Formula & Symmetry & System & Theory & Remark & Result \\
\hline
GeAsSe & Pnna & Al interstitial defect (Al_i) & r2SCAN+rVV10 with HSE06 band edges & a lower state may be missing; an unsure finite-size correction; such peaks were too low in GaN & PL peak position for radiative hole capture by the +2 charge state 1.17 eV \\
low-density amorphous InGaZnO4 (5.24 g/cm³) & - & Ga atom (bonded to 4 O; 3.65 Å from the defect) at an O vacancy (charge 0; the missing O was bonded to 2 Ga and 1 Zn; nearest metals Zn at 1.4 Å, Ga at 1.7 Å, Ga at 2.8 Å, Ga at 3.6 Å and In at 3.7 Å) & r2SCAN & not checked against measurements; a learned potential made the glass; with the core hole its sign may differ & Ga 1s XPS binding energy shift (initial-state approximation) referenced to the mean of all Ga sites in the defect-free film -0.51 eV; initial-state gallium 1s core-electron binding energy minus that of the same atom without the defect -0.45 eV \\
otherwise clean Si(001)-2×1, with one C atom in the nearest like top site that isn't bonded to the site & - & reaction SiH2* → SiH* + H* (decomposition of an adsorbed fragment; the group's H moves to a surface Si atom that is two bonds from its site) bridging the two atoms of one dimer (Si and Si), 2.36 nm² cell & RPBE//r2SCAN+rVV10 & not checked against measurements; the path was followed in a higher electronic state & reaction energy (negative = exothermic) 0.19 eV \\
H atom elimination from CHF2CHF upon gas-phase electron capture to leave the CHF2CF⁻ anion & - & parent molecule: 1,2,2-trifluoroethyl radical & ωB97M-V//ωB97X-D3(BJ) & not checked against measurements & Eth (thermochemical, 0 K) 2.55 eV \\
the aqueous cleavage of the B-N bond of B(OH)2-NHSiH3 (a cluster model of SiBN) by HF2⁻ & - & 3 further explicit waters, etchant at 1 mol/L, associative path & ωB97M-V/SMD//B3LYP-D4 & this method missed its lab check & relative Gibbs energy of the pre-reactive complex (25 °C, separated reactants as zero) 19.2 kJ mol⁻¹; relative Gibbs energy of TS1 (B-F bond forming and H transfer, 25 °C, separated reactants taken as zero) 67.0 kJ mol⁻¹; ΔG(INT1, adduct) at 25 °C relative to separated reactants 41.3 kJ mol⁻¹; TS2 free energy vs. free reactants (2 H transfers, 25 °C) 63.6 kJ mol⁻¹; ΔG of the second intermediate vs. separated reactants (adduct, 25 °C) 3.1 kJ mol⁻¹; ΔG(separated reactants → B-N cleavage TS3) at 25 °C 25.7 kJ mol⁻¹ \\
antipolar Pbca phase of HfO2 with 75% of the cations replaced by Zr, layer by layer, in adjacent cation planes normal to the b axis of the ferroelectric phase & - & no applied stress or strain, modeled with a Zr24Hf8O64 cell & HSE06 on r2SCAN+rVV10 geometries & not checked against measurements & ΔE relative to the polar Pca2_1 phase -9.0 meV per formula unit \\
gas-phase dissociative ionization e⁻ + InMe3(thf) → InMe2(thf)⁺ + CH3 + 2 e⁻ & - & thf: tetrahydrofuran & ωB97M-V//ωB97X-D3(BJ) & not checked against measurements & Eth (thermochemical, 0 K) 7.69 eV \\
δ-ZnCl2(100) & - & vacancy left by removing a top Zn atom (originally bonded to 4 Cl) and 2 Cl, 1.82 nm² cell & rev-vdW-DF2//r2SCAN+rVV10 & not checked against measurements & change in energy once the other metal atoms can change sites -0.72 eV \\
amorphous mixed oxide of indium, gallium and zinc in the atomic proportions 1:1:2 & - & Ga atom (bonded to 4 O; 3.51 Å from the defect) at interstitial H (charge -1; as H on metal; nearest metals Zn at 1.7 Å, Zn at 1.9 Å, In at 2.2 Å, Zn at 2.7 Å and Ga at 3.5 Å) & r2SCAN & not checked against measurements; a learned potential made the glass; usually not the lowest form at this charge; without the cell's charged background, about 0.2 eV higher per unit of positive charge; with the core hole its sign may differ & Ga 1s XPS binding energy shift (initial-state approximation) referenced to the mean of all Ga sites in the defect-free film 0.08 eV; initial-state gallium 1s core-electron binding energy minus that of the same atom without the defect -0.29 eV \\
Sn-doped polar orthorhombic (Pca2_1) HfO2 with Sn on 6.25% of the cation sites and uncompensated vacancies on 1.56% of the O sites & - & unstressed, disorder represented by a single Hf30Sn2O63 quasirandom cell & HSE06 & not checked against measurements & average low-frequency dielectric constant at constant strain 21.5; ⟨ε∞⟩ 4.50; static dielectric tensor component ε11 at fixed strain, with 1 along the long axis a 18.9; b-axis static k value at fixed strain 22.8; static dielectric constant along the polar c axis at fixed strain 22.9 \\
SiFI* on Si-terminated C54-TiSi2(111) & - & - & rev-vdW-DF2 & some starts fell apart, so it may be short-lived & net atoms-in-molecules (AIM) charge of the adsorbate -0.26 e; ΔΦ (after minus before adsorption) at one adsorbate per 1.36 nm² 0.20 eV; highest unscaled harmonic adsorbate frequency ω_max 786 cm^-1 \\
hfac* → CF2C(O)CHC(CF3)O* + F* on the Ru(0001) surface & - & hfac: hexafluoroacetylacetonate & rev-vdW-DF2 & this method missed its lab check & activation energy from the adsorbed reactant 0.68 eV \\
gas-phase reaction SiMe3(NHSiMe3) + H2O → SiMe3(OH) + SiMe3(NH2) & - & - & PBE0-D3(BJ) & not checked against measurements; the barrier from the reactants' complex may be much higher & apparent enthalpy barrier of the single step at 298 K, relative to infinitely separated reactants 104.1 kJ mol⁻¹; entropic term ΔS‡ of the one-step barrier at 298 K and 1 bar, measured from separated reactants -165 J/(mol K) \\
wurtzite AlN alloyed with Sr and Sn at 4.17% and 4.17% of the cation sites, respectively & - & unstressed, disorder represented by a single Al44Sr2Sn2N48 quasirandom cell & r2SCAN+rVV10 & - & ECN(N) 3.8; average length of bonds to N 1.903 Å \\
[TiCl(OH)3(H2O)2] (solvent: water) & - & distorted octahedral structure, 2S + 1 = 1 & B3LYP-D4/C-PCM with no outer waters & - & bond length r(O-H) at the H bearing the most positive charge 0.972 Å; zero point energy EZP 230.9 kJ mol⁻¹; coordination number of titanium 6 \\
amorphous InGaZn4O7 capped with amorphous Al2O3 & - & model's 7 O atoms bonded to two Al and one Zn in the amorphous Al2O3 in a stack & PBEsol on HSE06 geometries & atoms' shifts narrowly missed their lab check; one small model of the interface; includes this model's interface dipole & average initial-state O 1s core-level shift relative to the mean binding energy inside the amorphous InGaZn4O7 -0.60 eV; minimum O 1s binding-energy shift in the initial-state approximation, referenced to the mean line inside the amorphous InGaZn4O7 layer -1.06 eV; maximum O 1s binding-energy shift in the initial-state approximation, referenced to the mean in the amorphous InGaZn4O7 interior -0.18 eV \\
Si & Fd-3m & Ge on Si's site at the extrinsic stacking fault on (111), charge 0, relative to its site in the bulk & PBEsol on rescaled r2SCAN geometries (VASP) & not checked against measurements & segregation energy in a cubic-stacked layer 1.2 Å from the fault centre 0.008 eV; E_seg (hexagonal stacking, 2.0 Å from the fault midplane) -0.013 eV; E_seg (hexagonal stacking, 4.3 Å from the fault midplane) -0.013 eV \\
isolated B⁰–Sr⁰ atom pair & - & most stable electronic state found & scalar-relativistic r2SCAN & - & E_HOMO at R = 0.9 Å -4.15 eV; E_HOMO at R = 1 Å -4.07 eV; E_HOMO at R = 1.1 Å -4.01 eV; E_HOMO at R = 1.2 Å -3.92 eV; E_HOMO at R = 1.3 Å -3.74 eV; E_HOMO at R = 1.4 Å -3.46 eV \\
tetragonal (P42/nmc) phase of ZrO2 doped with Ba on 3.12% of cation sites, with 1.56% of the O sites vacant for charge compensation & - & epitaxially strained to the (111) plane of the polar phase at +3% biaxial strain, in its own lowest-energy orientation, single Zr31BaO63 SQS & HSE06 on r2SCAN+rVV10 geometries & the same calculation in r2SCAN+rVV10 missed its lab check; the tetragonal cell is distorted, and is tetragonal only on average & total energy relative to the ferroelectric orthorhombic (Pca2_1) film 4.0 meV per formula unit \\
extra K atom in hydrogenated amorphous silicon carbide (SiC:H) with 42% H & - & charge state +1, EF at midgap, averaged over the lowest-energy site of each cell & r2SCAN & not checked against measurements; the glass is a bond-switching model; the glass settled further in some cells & incorporation energy with respect to bulk K -0.44 eV; solution energy relative to a free K atom -1.28 eV \\
Ga2O3 with an amorphous structure & - & O atom (bonded to 3 Ga; 3.06 Å from the defect) at interstitial H (charge -1; as a hydroxyl; nearest metals Ga at 2.4 Å, Ga at 2.4 Å, Ga at 2.8 Å, Ga at 3.2 Å and Ga at 3.4 Å) & HSE06 on r2SCAN geometries & such values missed their lab check; a learned potential made the glass; metals trap two of the electrons, and in HSE06 such forms are almost never as stable as charge +1; includes a lasting rearrangement of the glass & C_Q (e²qQ/h) of ¹⁷O 6.42 MHz \\
(0001) surface of β-Si3N4 covered by 6.0 NH2 and 6.0 NH per nm² & - & reaction N-H* + MoF6 → N-MoF5* + HF (first ligand exchange), surface cell area 1.50 nm² & r2SCAN+rVV10 & not checked against measurements & energy of adsorption before reaction, with negative values for bound states -1.08 eV \\
Cu & Fm-3m & cleavage fracture on a (111) plane decorated with Pb_Cu substitutional defects, Pb areal density 4.52 nm⁻², i.e. 1 per 4 in-plane primitive cells, uncharged cell, interlayer spacing 2.06 Å at the cut & RPBE on rescaled r2SCAN geometries & not checked against measurements & change in work of separation per Pb solute atom vs. the undoped crystal, without surface relaxation -1.28 eV; rigid-block cohesive strength estimated at the separation of maximum traction in r2SCAN 11.2 GPa; relative change in maximum cleavage stress with respect to the pristine crystal, estimated at the separation where the r²SCAN traction peaks -35.3 % \\
gas-phase dissociative ionization e⁻ + SiMe2(OMe)2 → SiMe(OMe)2 + CH3⁺ + 2 e⁻ & - & - & ωB97M-V//ωB97X-D3(BJ) & not checked against measurements & Eth (thermochemical, 0 K) 13.90 eV \\
amorphous hydrogenated silicon carbonitride (a-SiCN:H) containing 39 at.% hydrogen (Si36N22C28H54 model) & - & reaction Si-C + H2S → Si-SH + H-C of one molecule with one Si-C bond, representative scissile bond of 1.9 Å, attacked Si center bearing 1 N and 3 C, departing C bearing 1 H and 3 Si, angled 104°, 110° and 121° from that bond & rev-vdW-DF2 on r2SCAN+rVV10 geometries & the same calculation in r2SCAN+rVV10 missed its lab check on reaction energies; the glass is a bond-switching model & net reaction energy E_rxn (reference: molecule in vacuum and empty glass matrix, negative values favorable) 1.98 eV \\
2H-MoS2 & - & N substitutional on S (N_S) & DD-RSH-CAM & this method missed its lab check & most positive thermodynamically stable charge state 0.00 e; minimum stable charge state -1 e \\
amorphous mixed oxide of indium, gallium and zinc in the atomic proportions 1:1:4 & - & H atom (neighbours In at 1.80 Å (which has 4 O), In at 2.05 Å (5 O); nearest O at 2.53 and 2.84 Å) at interstitial H (charge -1; as H on metal; nearest metals In at 1.8 Å, In at 2.0 Å, Zn at 3.0 Å, Zn at 3.0 Å and Zn at 3.2 Å) & r2SCAN & such values missed their lab check, which had only other elements; a learned potential made the glass; usually not the lowest form at this charge; includes a lasting rearrangement of the glass & NQCC C_Q for ²H 0.071 MHz; asymmetry parameter of the nuclear quadrupole interaction 0.05 \\
an isolated pair of neutral H and Zr atoms & - & lowest electronic state found, relative to the separate atoms & scalar-relativistic MP2 & not checked against measurements & pair interaction energy at an interatomic distance of 0.25 Å 529.3 eV; pair interaction energy at an interatomic distance of 0.3 Å 366.1 eV; pair interaction energy at an interatomic distance of 0.35 Å 265.3 eV; pair interaction energy at an interatomic distance of 0.4 Å 196.7 eV; pair interaction energy at an interatomic distance of 0.45 Å 147.5 eV; pair interaction energy at an interatomic distance of 0.5 Å 111.4 eV \\
polar o-HfO2 co-doped with cation-site V (3.12%) and anion-site N (1.56%) & - & at zero stress, single quasirandom Hf31VO63N supercell without domain walls, tensor axes: 1 long axis, 3 along P (P = 0 in fluorite) & HSE06 & not checked against measurements & C44 95 GPa; C55 82 GPa; C66 128 GPa \\
amorphous In-Ga-Zn oxide (In:Ga:Zn = 2:1:2) & - & O atom (bonded to 2 In and 2 Ga; 2.99 Å from the defect) at an O vacancy (charge 0; the missing O was bonded to 1 In, 1 Ga and 2 Zn; nearest metals Zn at 1.6 Å, Ga at 1.8 Å, Zn at 1.8 Å, In at 2.9 Å and Zn at 3.4 Å) & HSE06 on r2SCAN geometries & such values missed their lab check; a learned potential made the glass & C_Q (e²qQ/h) of ¹⁷O -1.35 MHz \\
Cu self-diffusion along the coincidence interface of Cu(111) with Ti(0001) & - & surface cell ratio 4:3, misorientation 30°, Ti strain ε1 = -0.6%, ε2 = -0.6% & r2SCAN & this method missed its lab check; an idealized interface; metastable, as the host can rebuild around the defect & Q along [-101] (formation + migration) 1.39 eV; Q along [1-21] (formation + migration) 1.39 eV \\
TiN(111), with a full layer of NH in the places of the next N & - & bis(ethylcyclopentadienyl)ruthenium adsorbed, 0.93 nm² cell & transition-state theory on optB88-vdW//r2SCAN+rVV10 & not checked against measurements & activation energy for molecular desorption from the Arrhenius equation at 250 °C 1.09 eV; decadic logarithm of the molecular desorption rate constant in s⁻¹ at 150 °C 4.5; decadic logarithm of the molecular desorption rate constant in s⁻¹ at 250 °C 7.0; decadic logarithm of the molecular desorption rate constant in s⁻¹ at 350 °C 8.7; decadic logarithm of the molecular desorption rate constant in s⁻¹ at 450 °C 9.9 \\